Crystal & System & Method & Remark & +2/0 CTL referenced to the VBM of amorphous La2O3 [eV] \\
\hline
O vacancy in the vicinity of the a-SiO2/a-La2O3 interface & 1.6 Å into the amorphous SiO2 from interface 1 & DFT-r2SCAN & one site in one model; the defect moves or rebonds away from this site; the same calculation in HSE06 missed its lab check & 1.88 \\